According to HSE06@PBE, InAgTe2 chalcopyrite has a calculated Eg of 1.0 eV. When it is measured, the band gap is 0.96 eV (chalcopyrite). At the HSE06@PBE level, InAlGa2O6 (Cm) shows a calculated Eg of 4.1 eV.